First-principles data

## gas-phase oxygen transfer Ru(chd)(CO)2 + N2O → RuO(chd)(CO)2 + N2, chd: 1,3-cyclohexadiene
PBE0-D3(BJ)//ωB97X-D3(BJ) results
remark: the same calculation in ωB97M-V missed its lab check on activation energies; a lower saddle may exist
activation enthalpy at 298 K (from separated reactants, singlet path): 128.9 kJ/mol